DFT results

rev-vdW-DF2 predicts that CH₃CHCH₂ on η2-CuAl(001) with mixed Al/Cu termination (cell axes ordered b < c < a) (remark: this method missed its lab check) has an adsorption energy (negative if bound) of -1.27 eV and a formation energy (against CH4(g) and H2(g)) of 1.56 eV.
PBE0-D3(BJ)//ωB97X-D3(BJ) predicts that the gas-phase dissociative ionization e⁻ + Ni(CO)2(NCMe) → Ni(CO)2 + MeCN⁺ + 2 e⁻ (NCMe: acetonitrile) (remark: not checked against measurements) has a thermochemical threshold energy at 0 K of 12.84 eV.
harmonic transition-state theory on rev-vdW-DF2 predicts that the surface reaction cyclo[C(CH₃)CH(SiI₂)CHCHCH](ads) → cyclo[C(CH₃)CH(SiI)CHCHCH](ads) + I(ads) on ScSi(010) with Sc/Si termination (cell with c < a < b) (remark: this method missed its lab check on barriers; an adsorbate has partly split) has a log10 of the backward rate constant in s⁻¹ (300 °C, per site at unit coverages) of 8.9.
DD-PBE0 on HSE06 geometries predicts that an oxygen vacancy adjacent to a substitutional gallium impurity at the hafnium site (V_{O}–Ga_{Hf}) in ZrHfO₄ (#7) (polar orthorhombic phase, Hf and Zr in alternate (001) planes, charge +2, spin 1/2, on the O site with 2 Hf and 1 Zr at a mean 2.11 Å, about C1 symmetry, nucleus: O with 2 Zr at 2.13 to 2.45 Å and 2 Hf at 2.18 to 2.25 Å, 2.79 Å from the atom with the most spin) has an isotropic ¹⁷O hyperfine coupling a of -5.95 MHz, an axial ¹⁷O hyperfine coupling b (A∥ = a + 2b) of -5.88 MHz, a quadrupole coupling eQVzz/h of ¹⁷O of -1.67 MHz and a net spin on the atom (in its Voronoi cell) of 0.031 electrons.